tantalum platinum telluride (TaPtTe₅) (No. 11) by r²SCAN+D3(BJ) → unit-cell parameter a 3.735 Å, b 15.50 Å, lattice parameter c 7.020 Å
tetragonal zircon BiVO₄, Hf_{V}, 25% Hf doping by r²SCAN+D3(BJ) (remark: doubtful) → net spin magnetization integrated over the cell 0.259 μ_B, highest spin magnetic moment among all atomic sites 0.034 μ_B
francium tin bromide (FrSnBr₃) (No. 221) by r²SCAN → formation energy from the elements -1.45 eV/atom
ZrAu intermetallic (No. 123) by MACE-MPA-0 (machine-learned potential) → formation energy from the elements -0.49 eV/atom
ZrMnRh2 (Fm-3m), (110) surface, 4.4 Å film by PBEsol → WF 4.16 eV
SnGe₃Si (No. 8), In_{Ge} (site 1 of 6), substituted fraction x = 1/18 by r²SCAN+D3(BJ)-ATM → substitution energy E_sub 0.57 eV
CuAgHgSiSe₂Te₂ (No. 39) by r²SCAN (remark: doubtful: the cell and its end members may not have kept one structure) → alloy formation enthalpy from the Aem2 parent compounds Cu₂HgSiSe₂Te₂ and Ag₂HgSiSe₂Te₂ -13.07 meV atom⁻¹
zirconium manganese phosphide (ZrMnP) (No. 62), (010) surface, 7.2 Å thick film by r²SCAN → total magnetic moment per atom 0.92 Bohr magnetons per atom
PtAl₃ intermetallic (No. 62) by r²SCAN → unit-cell parameter a 6.843 Å, b 7.633 Å, lattice parameter c 4.990 Å, crystallographic density Dx 7.035 g cm⁻³, average distance from each atom to its closest neighbor 2.528 Å, closest atom–atom distance 2.523 Å
HfSnS₂Se₂ (No. 12), P_{S} (next to 3 Sn), substituted fraction x = 1/8 by HSE06+D3(BJ) (remark: doubtful) → theoretical max. energy gap near EF 0.653 eV, net spin magnetization integrated over the cell 1 μ_B, highest spin magnetic moment among all atomic sites 0.232 μ_B
yttrium tantalum nitride (YTaN₂) (No. 194), Gd_{Y}, substituted fraction x = 1/8 by SCAN+rVV10 → density of states within about 0.4 eV of the Fermi energy 0.040 states/eV per atom, spin polarisation in the vicinity of the Fermi level 8.61 %, net spin magnetization integrated over the cell 7.027 μ_B, highest spin magnetic moment among all atomic sites 6.838 μ_B
Sr2AuCu (P21/m) by PET-MAD-S 1.6 (machine-learned potential) → isotropic shear modulus μ (Hill approximation) 17.67 GPa, modulus of elasticity (Hill average) 45.64 GPa, Poisson's ratio (Voigt–Reuss–Hill average) 0.291, polycrystalline longitudinal elastic wave velocity vl 3.088 km s⁻¹, transverse wave speed cT in a polycrystalline solid 1.677 km s⁻¹, Debye temperature derived from elastic moduli 181.8 K
lutetium telluride (Lu₂Te₃) (No. 148), (112̄0) surface, 14.6 Å thick film by r²SCAN → EA 4.49 eV
In₂Sn₅ intermetallic (No. 71) by r²SCAN (remark: doubtful: it includes the strain energy of another functional's geometry) → formation energy from the elements 0.18 eV/atom
In5P3As2 (C2), (100) surface, 18.8 Å film by r²SCAN → average distance from each atom to its closest neighbor 2.568 Å, distance between the top and bottom atomic planes of the slab 18.78 Å, closest atom–atom distance 2.396 Å
indium gallium aluminum phosphide (In₃Ga₂Al₂P₇) (No. 160), neutral V_{P} (site 5 of 7), supercell of 42 atoms by AM05 (remark: doubtful) → net spin magnetization integrated over the cell 0.303 μ_B, highest spin magnetic moment among all atomic sites 0.038 μ_B
SnZnSe2 (Pmn21) by rev-vdW-DF2 (remark: doubtful: the k-mesh, or the interpolation on it, may be too coarse) → reflectivity at 589 nm 46.52 %, n(589 nm) 3.712, extinction coefficient at 589 nm 2.358
Rb2Tl4TaNbSe8 (P-42m) by HLE16 → orientationally averaged effective hole mass (harmonic average) 0.764 m0, median of the energy distribution of optical transitions 4.907 eV
indium gallium aluminum nitride (In₃Ga₃Al₂N₈) (No. 6), neutral V_{N} (site 8 of 8), 32-atom simulation cell, with respect to the elemental phases by r²SCAN+D3(BJ)-ATM (remark: doubtful: it includes the strain energy of another functional's geometry) → defect formation enthalpy ΔHf 3.40 eV
NbWS2Se2 (P3m1), I substituting for Se (site 3 of 4), 1 in 16 by HSE06 (remark: doubtful: it includes the strain energy of another functional's geometry) → substitution energy E_sub 0.12 eV
TaNb₁₄Mo intermetallic (No. 123), neutral V_{Nb} (site 2 of 5), supercell of 32 atoms by AM05 → density of states within about 0.4 eV of the Fermi energy 1.259 states/eV per atom
Be8PO7 (Cc), middle pair by PBEsol → net spin magnetization integrated over the cell 2 μ_B, highest spin magnetic moment among all atomic sites 0.311 μ_B
MoRu₂Ni₂ intermetallic (No. 107), (110) surface, 7.4 Å thick film by HSE06 → theoretical VBM–CBM gap 0.00 eV
TiO2-II (Pbcn) by r²SCAN → formation energy from the elements -3.36 eV/atom [observed: TiO2 (phase not stated): formation enthalpy = -912 kJ/mol (298 K)]
palladium bismuth telluride (Pd₂BiTe₃) (No. 164), Mo_{Bi}, substituted fraction x = 1/6 by r²SCAN → density of states within about 0.4 eV of the Fermi energy 0.525 states/eV per atom
hafnium telluride (Hf₅Te₄) (No. 87) by r²SCAN → density of states within about 0.4 eV of the Fermi energy 0.546 states/eV per atom
Ga₃PAs₂ (No. 20), neutral As_{P}, 24-atom simulation cell, with respect to the elemental phases by r²SCAN+D3(BJ) (remark: doubtful: it includes the strain energy of another functional's geometry) → defect formation enthalpy ΔHf 0.12 eV
HfSn2S4Se2 (C2/m), sheet, 3 layers by rVV10 → CBM effective mass 0.69 m0
potassium scandium indium bromide (KScIn₂Br₆) (No. 146), Pb_{In} (site 2 of 2), substituted fraction x = 1/6 by HSE06 → theoretical max. energy gap near EF 2.874 eV, theoretical E_LUMO − E_HOMO 0.468 eV, net spin magnetization integrated over the cell 1 μ_B, highest spin magnetic moment among all atomic sites 0.741 μ_B
scandium bismuth oxide (ScBi₃O₆) (No. 14) by r²SCAN+rVV10 → orientationally averaged effective hole mass (harmonic average) 0.959 m0
scandium indium gallium nitride (Sc₂In₃Ga₃N₈) (No. 8), neutral V_{Ga} (site 3 of 3), supercell of 32 atoms by r²SCAN+D3(BJ)-ATM (remark: doubtful: the cell, or its vacuum, may be too small for this result) → net spin magnetization integrated over the cell 1 μ_B, highest spin magnetic moment among all atomic sites 0.569 μ_B
CsTiTeSe (No. 9) by LDA (remark: doubtful: it includes the strain energy of another functional's geometry) → formation energy from the elements -0.98 eV/atom